With r2SCAN meta-GGA, we obtain for trigonal Cu$_{2}$Ga$_{3}$ (#164) (under uniaxial strain of +0.75% in the [0001] direction) a mean transverse strain of -0.212 %. Calculations on 2H-WS$_{2}$ (under uniaxial strain of +2% in the [1$\bar{1}$00] direction) with r2SCAN+D3(BJ) yield a mean transverse strain of -0.359 %.